The (11$\bar{2}$0) surface of Ag1 Al2 Pt1 Ti2 (space group P$\bar{6}$m2, No. 187) (t$_{film}$ = 4.4 Å) was studied in HSE03, where its D(E) averaged from about 0.2 eV below to about 0.2 eV above E<sub>F</sub> equals 1.050 states/eV per atom.
Within r²SCAN, the (100) facet of Pd-Cu-In compound Pd<sub>4</sub>CuIn (space group #12) (12.5 Å film) is found to have a D(E) averaged from about 0.2 eV below to about 0.2 eV above E<sub>F</sub> of 0.466 states/eV per atom.
A sheet of V2S (space group P4/nmm) (2 layers) was studied in HSE06+D3(BJ), where its D(E) averaged from about 0.2 eV below to about 0.2 eV above E<sub>F</sub> equals 0.518 states/eV per atom.
The (11-20) facet of Ti<sub>3</sub>TaC<sub>2</sub>N<sub>2</sub> (space group #166) (4.6 Å film) was studied in GGA-PBEsol, where its D(E) averaged from about 0.2 eV below to about 0.2 eV above E<sub>F</sub> equals 0.475 states/eV per atom.
Within r²SCAN, the (110) facet of W-Ir-Al compound WIr<sub>2</sub>Al (space group #123) (4.0 Å film) is found to have a D(E) averaged from about 0.2 eV below to about 0.2 eV above E<sub>F</sub> of 0.779 states/eV per atom.
Within GGA-PBEsol, the (100) facet of Hf-Pt-Ni-Zn compound HfPtNiZn (space group #119) (4.0 Å film) is found to have a D(E) averaged from about 0.2 eV below to about 0.2 eV above E<sub>F</sub> of 0.482 states/eV per atom.
The (100) facet of Ag-Cu compound Ag<sub>2</sub>Cu<sub>5</sub> (space group #139) (4.1 Å film) was studied in BLYP, where its D(E) averaged from about 0.2 eV below to about 0.2 eV above E<sub>F</sub> equals 0.290 states/eV per atom.
Within r²SCAN, CrMoAs<sub>2</sub> (chromium molybdenum arsenide) (space group #26) is found to have a D(E) averaged from about 0.2 eV below to about 0.2 eV above E<sub>F</sub> of 0.703 states/eV per atom.